Calculated properties

amorphous SiO2 surface with 4.1 fluorine atoms per square nanometer, etch step (*O)SiF3 + *Si-F → *O-*Si + SiF4(g), where the two that stay were already bonded before the step (SiF4 leaving, with a neighbour's F; once the site has reacted with 1 HF), four-coordinate Si site, Si-F = 1.56/1.57/1.57 Å and Si-O = 1.61 Å in the initial state, 1.61 Å bond dissociates, 1.45 nm² periodic cell / HSE06-D3(BJ)//r2SCAN+rVV10 with a CCSD(T) cluster correction (remark: r2SCAN+rVV10 missed its lab check on barriers; one patch of a glass that a learned potential made; one site of one small amorphous model; the products lie above the transition state; the saddle covers only part of the step; the saddle may be that of another motion; the surface is metastable, as it has a lower form) / E_act 2.92 eV / overall activation barrier including desorption (largest uphill energy difference from any state to a later one) 3.34 eV